{"compound": "TaBeB", "space_group": "No. 187", "method": "PBEsol", "formation energy per atom [eV atom⁻¹]": -0.71}
{"compound": "YAlC", "space_group": "No. 63", "method": "r²SCAN", "phonon-limited resistivity at room temperature along the most conductive direction (r2SCAN) [uOhm cm]": 14.43, "resistivity ratio of the least conductive to the most conductive direction at the r2SCAN level": 2.3, "ρ_ph(77 K) from Ziman's formula with r2SCAN [uOhm cm]": 1.91, "temperature coefficient of resistivity (TCR) due to electron-phonon scattering at room temperature, calculated with r2SCAN [% per K]": 0.46, "r2SCAN Drude scattering time τ at room temperature [fs]": 28.2, "intraband plasma energy at the r2SCAN level [eV]": 2.77}
{"compound": "KGeI3 (potassium germanium iodide)", "space_group": "No. 9", "method": "r²SCAN+rVV10", "min ω_opt(Γ) [1/cm]": 26, "wavenumber of the highest vibrational mode at the Brillouin zone center with TO–LO splitting [1/cm]": 172, "average frequency ω_avg of the polar lattice vibrations [1/cm]": 63}
{"compound": "Sr3As10P4", "space_group": "No. 14", "method": "r²SCAN+rVV10", "remark": "without LO-TO splitting", "highest-frequency Γ mode without LO–TO splitting [1/cm]": 418}
{"compound": "3R-YCuO2", "method": "r²SCAN+rVV10", "density [g/cm^3]": 5.05, "signed distance to the hull of all other phases (positive above) [meV/atom]": 36, "atomization energy per atom [eV atom⁻¹]": 6.16}
{"compound": "Rb2Tl3InCr6O24", "space_group": "C2/m", "method": "r²SCAN", "electronic contribution to the dielectric constant from r2SCAN": 3.68}
{"compound": "Mg2ThSiN4", "space_group": "No. 121", "method": "r²SCAN", "electronic contribution to the dielectric constant": 6.02, "min ω_opt(Γ) [1/cm]": 126, "wavenumber of the highest vibrational mode at the Brillouin zone center with TO–LO splitting [1/cm]": 878, "average frequency ω_avg of the polar lattice vibrations [1/cm]": 166}
{"compound": "Ba2TlBi", "space_group": "No. 225", "method": "r²SCAN", "density [g/cm^3]": 7.26, "signed distance to the hull of all other phases (positive above) [meV/atom]": 188, "atomization energy per atom [eV atom⁻¹]": 2.85, "D(E_F) [per eV per atom]": 0.87}